Calculated properties

[optB86b-vdW] Bi₂AuO₄I [C2/m, #12]: volumetric mass density = 8.88 g/cc, energy relative to the most stable decomposition products = 119 meV atom⁻¹
[r²SCAN+U] CsVCl₃ [P6₃/mmc, #194]: volumetric mass density = 3.44 g/cc
[r²SCAN+U] CaCrO4 [I41/amd]: volumetric mass density = 3.17 g/cc, energy relative to the most stable decomposition products = -159 meV atom⁻¹; vs measured: density = 3.142 g/cm³ (chromatite, from unit cell)
[rev-vdW-DF2] ScTeI [Pmmn, #59]: volumetric mass density = 4.99 g/cc, energy relative to the most stable decomposition products = 7 meV atom⁻¹